## cubic Ti3PdO (space group Pm-3m)
PBE results
largest atomic magnetic moment: 0.15 Bohr magnetons
μ_0M_s: 0.13 T
absolute DOS spin polarization at EF: 42 %
magnetic energy difference ΔE = E_other − EFM (lowest-energy other order): 3 meV per magnetic atom

## L12 LuPd3
PBE results
ΔEf: -0.88 eV/atom

## tetragonal SrCa2Ti2O7 (space group I4/mmm)
r2SCANh results
calculated bandgap: 3.13 eV

## rhombohedral double perovskite Pb2ScTaO6
r2SCAN+rVV10 results
ΔEf: -2.65 eV/atom

## monoclinic Sr3RuO6 (space group P2_1/c)
HSE06 results
HSE06 band gap: 1.11 eV

## tetragonal CsIr2BiSb (space group I4mm)
r2SCAN results
mean atomic volume: 28.7 Å^3/atom

## hexagonal ZrV2O7 (space group P6_3/mmc)
r2SCAN results
net magnetization: 0.00 μ_B/atom

## tetragonal EuRhH2 (space group P4/mmm)
r2SCAN results
net magnetization: 1.73 μ_B/atom

## tetragonal LaPdTe (space group P4/nmm)
PBE results
mean atomic volume: 27.8 Å^3/atom

## hexagonal ScMn6Ga4Ge2 (space group P6/mmm)
r2SCAN results
mean atomic volume: 15.3 Å^3/atom

## monoclinic Li2LuScO4 (space group P2/c)
DD-r2SCANH with spin-orbit coupling results
DD-r²SCANH direct–fundamental gap difference Eg,dir − Eg: 0.05 eV

## orthorhombic TiVMn (space group Imma), double counting: fixed, kelvin: 600
PBEsol+DMFT at 600 K with a fixed double counting, paramagnetic results
Eg (DMFT, paramagnetic): 0.0 eV
mass enhancement m*/m from DFT+DMFT: 1.2
linear specific-heat coefficient γ (DMFT, per f.u.): 5.0 mJ/(mol K²)
largest dynamically screened local magnetic moment along a single axis in the paramagnetic phase (DMFT): 0.1 Bohr magnetons
largest single-axis instantaneous local moment from dynamical mean-field theory: 1.98 Bohr magnetons